crystal, system, functional, remark, result
Ge(100)-2×1 with the dangling bond of every dimer atom saturated by one Br, "etch step (*Ge)2(*GeBr)GeBr + HBr(g) → (*Ge)(*GeBr)GeBr2 + *GeH (HBr breaking the Ge-Ge back bond), lateral cell size: 1.28 nm²", transition-state theory on RPBE//r2SCAN+rVV10, r2SCAN+rVV10 missed its lab check on barriers; a higher saddle may lie on the way; a lower path may exist, "log10 of the rate of crossing the barrier in s⁻¹ (from the gas at 1 Torr, per free site, 25 °C) -37.0; log10 of the rate of crossing the barrier in s⁻¹ (from the gas at 1 Torr, per free site, 250 °C) -20.0; log10 of the rate of crossing the barrier in s⁻¹ (from the gas at 1 Torr, per free site, 600 °C) -10.8"
α-cristobalite SiO2(101) slab terminated by 4.9 single Si–OH groups per nm² of surface, "etch step (*O)3SiF + PF3(g) → (*O)2SiF2 + *OPF2 (PF3 breaking the Si-O back bond), lateral cell size: 1.63 nm²", transition-state theory on HSE06-D3(BJ)//r2SCAN+rVV10, r2SCAN+rVV10 missed its lab check on barriers, "log10 of the rate of crossing the barrier in s⁻¹ (from the gas at 1 Torr, per free site, 25 °C) -32.1; log10 of the rate of crossing the barrier in s⁻¹ (from the gas at 1 Torr, per free site, 250 °C) -17.9; log10 of the rate of crossing the barrier in s⁻¹ (from the gas at 1 Torr, per free site, 600 °C) -10.1; log10 of the rate constant of crossing the barrier in s⁻¹ (from the adsorbed state, 25 °C) -25.8; log10 of the rate constant of crossing the barrier in s⁻¹ (from the adsorbed state, 250 °C) -9.8; log10 of the rate constant of crossing the barrier in s⁻¹ (from the adsorbed state, 600 °C) -1.3"